Calculated properties

## Sr5SnSe6 (space group C2/m)
SevenNet-0 (machine-learned potential) results
lowest zone-center optical phonon frequency (negative if imaginary): 39.76 cm^-1

## Ba3SnCl2 (space group Immm)
GGA-PBEsol results
lowest zone-center optical phonon frequency (negative if imaginary): 47.45 cm^-1

## CoNiAs (space group Pnma)
MACE-MPA-0 (machine-learned potential) results
lowest zone-center optical phonon frequency (negative if imaginary): 71.09 cm^-1

## CsAu2P (space group Cmcm)
MACE-MPA-0 (machine-learned potential) results
lowest zone-center optical phonon frequency (negative if imaginary): 26.46 cm^-1

## Pd4P (space group I4_1/a)
GGA-PBEsol results
lowest zone-center optical phonon frequency (negative if imaginary): 81.46 cm^-1

## Ti2WRh (space group P4/mmm)
GGA-PBEsol results
lowest zone-center optical phonon frequency (negative if imaginary): 132.3 cm^-1

## Rb2LiAs (space group Cmcm)
PET-MAD-S 1.6+D3(BJ) (machine-learned potential) results
lowest zone-center optical phonon frequency (negative if imaginary): 47.55 cm^-1

## HfZr3S6 (space group C2/m)
SevenNet-l3i5 (machine-learned potential) results
lowest zone-center optical phonon frequency (negative if imaginary): -38.38 cm^-1